1. gas-phase dissociative electron attachment e⁻ + SiCl2(NEt2) → SiCl(NEt2) + Cl⁻: CCSD(T)//ωB97X-D3(BJ) (remark: not checked against measurements) thermodynamic energy threshold E<sub>thr</sub> at 0 K -0.91 eV
2. amorphous WO3, reaction W-O + HF → W-F + H-O of one molecule with one W-O bond, lowest found in a search over such bonds: PBE0-D3(BJ) on r2SCAN+rVV10 geometries (remark: the same calculation in r2SCAN+rVV10 missed its lab check on reaction energies; a learned potential made the glass; its cells are open ones, with large voids; the search is unsure in glasses with a metal; the attacked bond doesn't fully break) ΔE<sub>r</sub> with respect to the isolated gas molecule and the empty glass host (exothermic if < 0) -0.98 eV
3. As<sub>2</sub>Se<sub>3</sub> (amorphous), reaction As-As + HF → As-F + H-As of one molecule with one As-As bond, at one 2.57 Å bond picked for a low transition state, with the attacked As bonded to 2 Se and 1 As, and the leaving As to 2 Se and 1 As at angles of 93° and 104° to the bond, at the transition state: r2SCAN+rVV10 (remark: a learned potential made the glass; other bonds change too; the highest of 2 saddles) r(As_attacked···As_leaving) 3.41 Å, interatomic distance from the attacked As center to the F of the reacting molecule 3.35 Å, F–H distance (F from the molecule, H the transferred atom) 0.97 Å, distance of the transferred hydrogen atom from the leaving arsenic atom 2.28 Å
4. [Zr(P<sub>2</sub>O<sub>7</sub>)(H<sub>2</sub>O)<sub>6</sub>]⁰(aq), square antiprismatic, singlet, ligand bound by 2 phosphoryl O; ligand, in any protonation state: pyrophosphate: ωB97M-V/SMD//B3LYP-D4 with 12 explicit outer waters total outer-water charge (IAO) 0.13 e
5. hydroxylated monoclinic HfO2(001), with 7.6 bridging OH per nm², band of the antisymmetric Hf-O stretch of O bonded to three Hf (mixed with the skeletal bend at Hf bonded to six O; skeletal bend at Hf bonded to seven O; the higher in wavenumber of 2 such; one mode per cell) at the reacting site before the step O-H* + O-HfCl3* → (O)2HfCl2* + HCl (earlier: HfCl4 binds at O-H and loses Cl as HCl; one surface proton had also moved), 1.1 nm² cell: r2SCAN+rVV10 (remark: such values missed their lab check in r2SCAN+rVV10) harmonic wavenumber 639 cm⁻¹, ν̃_harm with H replaced by ²H 651 cm⁻¹
6. bimolecular gas-phase exchange Al(CH<sub>3</sub>)<sub>2</sub>Cl + SiCl(CH<sub>3</sub>)<sub>3</sub> → Al(CH<sub>3</sub>)Cl<sub>2</sub> + Si(CH<sub>3</sub>)<sub>4</sub>: r2SCAN-D4//ωB97X-D3(BJ) (remark: not checked against measurements) Δ<sub>r</sub>H(298 K) -43.8 kJ mol⁻¹
7. a single Pt adatom on Rh(111): transition-state theory on RPBE with PBEsol's prefactor (remark: the same calculation in r2SCAN+rVV10 missed its lab check on barriers) hopping rate per path in the easiest direction at 25 °C 1.8e+09 s⁻¹, hopping rate per path in the easiest direction at 100 °C 6.8e+09 s⁻¹, hopping rate per path in the easiest direction at 250 °C 3.2e+10 s⁻¹
8. Pb<sub>2</sub>ZrTiO<sub>6</sub> in R3m, substitutional Re on the Zr site (ReZr): DD-RSH-CAM nearest-neighbour Re–O distance, charge state +3 1.76 Å, distance of the Re atom from the lattice site, charge +3 0.21 Å, nearest-neighbour Re–O distance, charge state +2 1.74 Å, distance of the Re atom from the lattice site, charge +2 0.18 Å, nearest-neighbour Re–O distance, charge state 0 1.98 Å, distance of the Re atom from the lattice site, charge 0 0.18 Å
9. amorphous In-Ga mixed oxide with a molar In-to-Ga ratio of 2:1, O atom (neighbours In at 2.06 Å (which has 5 O), In at 2.15 Å (6 O), In at 2.20 Å (6 O), In at 2.36 Å (6 O)), melt-quench model no. 3, without defects, 1 eV smearing, energy calibration from the experimental ZnO peak position: r2SCAN with a full core hole (remark: such values missed their lab check; a learned potential made the glass) E<sub>onset</sub> (O K-edge, σ = 0.25 Mb) 531.34 eV, center of gravity of the O K-edge absorption from 528 to 548 eV 538.20 eV, O K-edge XAS peak position (1st of 3 peaks) 533.1 eV, absorption peak position E<sub>peak</sub> at the O K edge (peak 2 of 3) 535.5 eV, position of the 3rd of 3 oxygen K-edge X-ray absorption peaks 539.0 eV
10. [Pt(NH<sub>3</sub>)<sub>3</sub>(OH)]⁺(aq), SP-4 geometry, singlet spin state: ωB97M-V/SMD//B3LYP-D4 with no outer waters HOMO energy level (E<sub>HOMO</sub>) -8.927 eV, lowest unoccupied MO energy (orbital may be spatially diffuse) 0.749 eV, ΔE<sub>solv</sub> (continuum model) -323.2 kJ mol⁻¹, μ (center-of-mass origin) 10.17 D
11. amorphous Ga-Zn mixed oxide with a molar Ga-to-Zn ratio of 1:5, O atom (bonded to 4 Zn; 3.41 Å from the defect) at an O vacancy holding one H (charge +1; as H on metal; the missing O was bonded to 1 Ga and 3 Zn; nearest metals Zn at 1.7 Å, Zn at 2.1 Å, Zn at 2.2 Å, Ga at 3.0 Å and Zn at 3.4 Å): LAK on r2SCAN geometries (remark: such values missed their lab check; a learned potential made the glass) ¹⁷O C_Q -1.47 MHz
12. NiSi in Pnma, randomly placed Pd atoms on Ni sites, 3.1 per 100 lattice sites, or 6% of the Ni sites: DFT (PBEsol) minimum Pd–Pd nearest-neighbor distance 2.73 Å, minimum interatomic distance r<sub>min</sub> for Pd-Ni pairs 2.66 Å, minimum interatomic distance r<sub>min</sub> for Pd-Si pairs 2.33 Å, minimum Ni–Ni nearest-neighbor distance 2.59 Å, minimum interatomic distance r<sub>min</sub> for Ni-Si pairs 2.20 Å, minimum Si–Si nearest-neighbor distance 2.54 Å
13. AlN in P6<sub>3</sub>mc, substitutional In on the Al site at a perfect basal ⟨a⟩ screw dislocation, Burgers vector 1/3⟨11-20⟩, line along ⟨11-20⟩, core structure: shuffle set, in the middle of a six-membered ring, one defect per 12.4 Å of line: r2SCAN meta-GGA (remark: this method missed its lab check in Si) binding energy to the dislocation (positive = attractive) at a Fermi level 0.28 eV above the VBM 1.10 eV, binding energy to the dislocation (positive = attractive) at a Fermi level 4.6 eV above the VBM 2.07 eV
14. hexagonal wurtzite-phase CdS, space group P6₃mc (No. 186), with Br on 6.25% of the S sites (1.2×10^21 cm^-3), periodically repeated neutral impurity, at the pure host's r2SCAN+rVV10 lattice constants, SOC not included: r2SCAN meta-GGA (remark: not checked against measurements) Fermi energy measured from the bottom of the conduction band for rigid filling of the undoped host bands with as many electrons 1.348 eV, g(E<sub>F</sub>) of the undoped host in the rigid-band model at equal electron concentration 2.3e+21 per eV per cm³
15. SnF4(001), reaction SnI* + F* + HI(g) → SnI2* + HF(g) at a top Sn atom (originally bonded to 6 F), 1.65 nm² cell: r2SCAN+rVV10 (remark: not checked against measurements; a state may be metastable) energy of reaction for ligand uptake 0.74 eV
16. the gas-phase protolysis Ti(OH)Cl3 + H2O → Ti(OH)2Cl2 + HCl: r2SCAN-D4//ωB97X-D3(BJ) (remark: the same calculation in ωB97M-V missed its lab check on activation energies) enthalpy barrier at 298 K with respect to the free reactants on the singlet potential energy surface 21.4 kJ mol⁻¹
17. transition state in the aqueous oxidation of the Ge-H bond of GeH3-H by peracetic acid with HF, 3 further explicit waters, etchant at 1 mol/L, its parts already together, one-step oxidation; at this point: Ge-O forms, H-O forms, Ge-H breaks, O-O breaks and H transfer: ωB97M-V/SMD//B3LYP-D4 (remark: probably too high, as this functional overestimates saddles with a long O-O bond) Wiberg bond order (WBO) of the germanium–hydrogen bond to the leaving group 0.65, partial charge on the central Ge from IAO population analysis 0.48 e, leaving H atom charge (IAO) 0.01 e, Wiberg index for the partially formed Ge-O bond 0.12
18. oxygen vacancy in amorphous In–Sn–Zn–O (In:Sn:Zn = 4:1:1), E<sub>F</sub> at the CBM, referenced to ½O<sub>2</sub>: r2SCAN meta-GGA (remark: a learned potential made the glass; not checked against measurements) site-to-site standard deviation of the formation energy in charge state +2 0.64 eV
19. amorphous In-Zn mixed oxide with a molar In-to-Zn ratio of 5:1, In atom (bonded to 6 O; 3.64 Å from the defect) at an O vacancy holding two H (charge +2; as one H on metal and a hydroxyl; the missing O was bonded to 2 In and 1 Zn; nearest metals Zn at 1.9 Å, In at 2.3 Å, In at 2.5 Å, Zn at 2.7 Å and In at 3.4 Å): r2SCAN meta-GGA (remark: such values missed their lab check, which had only other elements; a learned potential made the glass) indium-115 quadrupolar coupling C_Q 167 MHz, EFG asymmetry parameter η 0.37
20. cubic Y<sub>2</sub>O<sub>3</sub>, pair made of substitutional Al on the Y site and substitutional Si on the Y site (AlY–SiY), charge 0, spin 1/2, on the Y site with 6 O at a mean 2.28 Å and the Y site with 6 O at a mean 2.28 Å, about C1 symmetry, nucleus: O with 4 Y at 2.23 to 2.29 Å, 4.26 Å from the atom with the most spin: HSE06 hybrid DFT (remark: this charge is never the stable one) smallest-magnitude principal value of the ¹⁷O hyperfine tensor -13.5 MHz, ¹⁷O A-tensor eigenvalue of intermediate magnitude -14.2 MHz, ¹⁷O principal hyperfine coupling constant (largest in magnitude) -24.0 MHz, core contribution to the ¹⁷O Fermi contact term 2.00 MHz
21. subsurface interstitial O under the Mo/Si-terminated tetragonal MoSi2(110) surface, the most weakly bound atom of an adsorbed layer of 9.3 O atoms/nm² (5 per cell), with the others left on the surface, most stable site 2.15 to 4.3 Å deep: r2SCAN+rVV10 on rescaled rev-vdW-DF2 geometries (remark: the same calculation in rev-vdW-DF2 missed its lab check on pure metals) E − E(O on surface) 3.28 eV
22. an extra W atom in hydrogenated amorphous silicon carbide (SiC:H) with 42% H, charge +2, Fermi level at mid-gap, mean over cells' lowest sites: r2SCAN meta-GGA (remark: not checked against measurements; the glass is a bond-switching model) dissolution energy relative to bulk W 5.79 eV, incorporation energy relative to an isolated W atom -2.14 eV
23. amorphous mixed oxide of indium, gallium and zinc in the atomic proportions 1:3:6, hydroxyl's O at interstitial H (charge -1; with two electrons trapped on metals): HSE06 ΔSCF on r2SCAN geometries (remark: a learned potential made the glass; without the cell's charged background, about 0.2 eV higher per unit of positive charge; some sites may ionize in a larger cell; some sites include a lasting rearrangement of the glass; most sites are probably less stable than at charge +1) mean O 1s core-level binding-energy shift over the 4 sites bonded to 2 Zn (relative to the O mean in the defect-free film) 0.40 eV, mean O 1s core-level binding-energy shift over the 4 sites bonded to 3 Zn (relative to the O mean in the defect-free film) 0.86 eV
24. monoclinic-phase ZrO<sub>2</sub> (P21/c) with 1.56% of anion sites occupied by Se, no external stress, supercell composition Zr<sub>32</sub>O<sub>63</sub>Se: DFT-LDA (remark: not checked against measurements) ΔE relative to the polar Pca2_1 phase -46.6 meV per formula unit